Computed values

Calculations on AuMg (R-3m) with WC yield a density of electronic states g(E) within roughly 0.4 eV on either side of the Fermi level of 0.279 states/eV per atom.
Calculations on ZrHfN2 (P4/mmm) with PET-OMAD-S (machine-learned potential) yield an atomic volume of 11.6 A^3/atom.
With GGA-PBEsol, we obtain for a sheet of skippenite (Bi2Se2Te) (R-3m) (2 layers) an electron affinity (EA) of 4.66 eV.
Calculations on the (11-20) surface of TaNbC2 (P-6m2) (9.1 Å film) with RPBE yield a density of electronic states g(E) within roughly 0.2 eV on either side of the Fermi level of 0.554 states/eV per atom.
With GGA-PBEsol, we obtain for the (11-20) surface of TiSiC2 (R3m) (9.6 Å film) a calculated lowest direct band-gap energy E_dir of 0.932 eV.
With PBE+D3(BJ), we obtain for Sn-site Bi (site 2 of 2) in Sn2ReMoS8 (Pmm2) (1 of 4 replaced) a density of electronic states g(E) within roughly 0.4 eV on either side of the Fermi level of 0.363 states/eV per atom.
Calculations on the (11-20) surface plane of ZnCdO2 (R3m) (film 6.9 angstroms in thickness) with GGA-PBE yield a specific surface energy of 0.63 J/m².
With r²SCAN, we obtain for the (110) surface plane of CaB6 (Pm-3m) (film 5.8 angstroms in thickness) a specific surface energy of 3.05 J/m².
Calculations on the (111) surface plane of purple plague (Al2Au) (film 13.9 angstroms in thickness) with PET-OMAD-S (machine-learned potential) yield a specific surface energy of 1.07 J/m².
Calculations on the (11-20) surface of ScZn2Te3H (P-6m2) (9.7 Å film) with GGA-PBEsol yield an electron affinity (EA) of 4.33 eV.
Calculations on W2MoS3O6 (Cmmm) with PET-OMAD-S (machine-learned potential) yield a bulk modulus of 126 GPa.
With GGA-PBE, we obtain for the (100) surface plane of Ti4CN (I-4m2) (film 8.3 angstroms in thickness) a density of electronic states g(E) within roughly 0.2 eV on either side of the Fermi level of 0.547 states/eV per atom.